We ran r2SCAN on an added Ge atom in TaN (space group P-62m) (having taken the site of one N, which it pushed off) and found that its Ge Bader charge is -0.74 e, its Ge site moment, m(Ge) is 0 μ_B, its trace of the relaxation volume tensor is 20.3 Å^3, its nearest Ge–N separation is 2.21 angstrom and its nearest Ge–Ta separation is 2.32 angstrom.

When the (S_Ge–Bi_Ge) defect complex in germanium (experimental lattice constants, q = -1) is calculated with r2SCAN, the Ge Bader charge averaged over 2 atoms located 4.2 Å from the center of the defect is -0.03 e, the Ge Bader charge averaged over 2 atoms located 4.3 Å from the center of the defect is 0.04 e, the Ge Bader charge averaged over 2 atoms located 4.7 Å from the center of the defect is -0.01 e and the Ge Bader charge averaged over 3 atoms located 4.9 Å from the center of the defect is 0.01 e.